Task: estimate the r2SCAN result for the (11-20) surface of Ge3Si2C (P3m1) (7.3 Å film).
Answer: CBM depth below vacuum 4.72 eV

Q: What does PBEsol give for the (010) LuHOSe surface (P2_1/m) (3.9 Å slab)?
A: The CBM depth below vacuum is 2.16 eV.

Q: What does HSE06 give for the (100) Cd3Zn2S3Te2 surface (I-4m2) (6.3 Å slab)?
A: The CBM depth below vacuum is 3.75 eV.

Q: What does r2SCAN give for the (10-10) Cd2ZnSe3 surface (P31m) (12.6 Å slab)?
A: The CBM depth below vacuum is 4.17 eV.

Q: What does LDA give for the (010) PbCd2Se3 surface (C2/c) (6.2 Å slab)?
A: The CBM depth below vacuum is 4.22 eV.

Task: estimate the HISS result for the (11-20) surface of CdZn2S2Te (P3m1) (10.2 Å film).
Answer: CBM depth below vacuum 3.56 eV

Task: estimate the PBEsol result for the (11-20) KNaHg2Br6 surface (R-3) (3.6 Å slab).
Answer: CBM depth below vacuum 3.60 eV

Q: What does HISS give for a free-standing 2D crystal of CoC4N2H8O4 (C2/m) (layer number N = 1)?
A: The CBM depth below vacuum is 2.11 eV.

Q: What does r2SCAN+rVV10 give for the (100) SnGe2 surface (C2/m) (film thickness: 18.9 Å, termination: H)?
A: The CBM depth below vacuum is 4.14 eV.

Task: estimate the optB86b-vdW result for the (100) AgBGeO4 surface (I-4) (4.9 Å slab).
Answer: CBM depth below vacuum 3.65 eV

Q: What does SCAN+rVV10 give for the (010) YHOS surface (P2_1/m) (7.7 Å slab)?
A: The CBM depth below vacuum is 1.97 eV.

Q: What does HISS+SOC give for the (010) surface of Sn2Ge3Se4Te (Cm) (6.1 Å film)?
A: The CBM depth below vacuum is 3.98 eV.

Task: estimate the HSE06 result for the (100) Al2S3 surface (C2/m) (7.4 Å slab).
Answer: CBM depth below vacuum 4.20 eV

Q: What does HISS+SOC give for the (001) surface of Sn4OF6 (P212121) (8.0 Å film)?
A: The CBM depth below vacuum is 1.81 eV.

Q: What does HISS give for a sheet of Ni2SeS3 (P-3m1) (1 layer)?
A: The CBM depth below vacuum is 5.13 eV.

Q: What does HSE06 give for the (010) surface of ScBi2S4Cl (C2/m) (7.8 Å film)?
A: The CBM depth below vacuum is 4.27 eV.

Q: What does r2SCAN give for a free-standing 2D crystal of BaPbI?
A: The CBM depth below vacuum is 4.55 eV.

Task: estimate the PBEsol result for the (11-20) Li2YO6I surface (R-3) (7.7 Å slab).
Answer: CBM depth below vacuum 5.55 eV

Task: estimate the PBEsol result for a free-standing 2D crystal of Na2PdCl6.
Answer: CBM depth below vacuum 5.83 eV

Q: What does r2SCAN give for the (010) GeSi5 surface (P2_1/m) (film thickness: 3.9 Å, termination: H)?
A: The CBM depth below vacuum is 2.83 eV.

Task: estimate the PBEsol result for the (101) Ba3Y2O6 surface (I4/mmm) (8.5 Å slab).
Answer: CBM depth below vacuum 1.34 eV

Task: estimate the SCAN+rVV10 result for the (110) RbAg3Se2 surface (C2/m) (8.3 Å slab).
Answer: CBM depth below vacuum 2.74 eV

Task: estimate the r2SCAN+rVV10 result for the (100) LiAgMoO4 surface (I-4) (5.0 Å slab).
Answer: CBM depth below vacuum 3.69 eV

Task: estimate the WC result for the (110) LaPtAs surface (I4_1md) (8.9 Å slab).
Answer: CBM depth below vacuum 3.46 eV

Task: estimate the optB88-vdW result for a free-standing 2D crystal of Sn2HfSiO6 (R3) (layer number N = 1).
Answer: CBM depth below vacuum 1.77 eV

Q: What does PBEsol give for the (100) In5P3Sb2 surface (C2) (14.5 Å slab)?
A: The CBM depth below vacuum is 3.60 eV.

Q: What does HSE12 give for a free-standing 2D crystal of HfS2 (R-3m) (layer number N = 1)?
A: The CBM depth below vacuum is 4.79 eV.

Q: What does LDA give for the (010) surface of LaY3S6 (P21/m) (7.9 Å film)?
A: The CBM depth below vacuum is 3.91 eV.

As measured, HfO2 (phase not stated) has an electron affinity of 2.7 eV.
Q: What does HSE06 give for the (100) HfO2 surface (C2/m) (10.3 Å slab)?
A: The CBM depth below vacuum is 2.49 eV.

Q: What does r2SCAN give for the (11-20) surface of KBiSeTe (R3m) (10.9 Å film)?
A: The CBM depth below vacuum is 3.18 eV.

Task: estimate the r2SCAN result for neutral Te on the In site in a sheet of AuInTe2 (supercell of 32 atoms).
Answer: CBM depth below vacuum 4.36 eV

Q: What does sX-LDA give for a free-standing 2D crystal of HfS2Br2?
A: The CBM depth below vacuum is 4.54 eV.